DFT results

r2SCAN run on LiNi₂ZnB₂ (Amm2) finished: density = 5.76 g/cm³, energy above competing phases = 140 meV/atom, cohesive energy = 4.28 eV/atom, states at Fermi level = 0.28 per eV per atom
r²SCAN+rVV10 run on Cs₃AuTe₂ (R3̄c) finished: bulk modulus = 13 GPa